zinc-blende GaAs [F-43m], Si on As's site next to Si on As's site, charge -1, spin 1/2, about C2v symmetry, nucleus: As with 4 Ga at 2.44 to 2.48 Å, 4.01 Å from the atom with the most spin, mean of 4 alike by DD-PBE0 on HSE06 geometries (remark: probably depends on the cell's size; the isotropic part lacks core polarization) -> Fermi contact hyperfine constant of ⁷⁵As 1.91 MHz, axial hyperfine interaction parameter b for ⁷⁵As (where A∥ = a + 2b) 6.37 MHz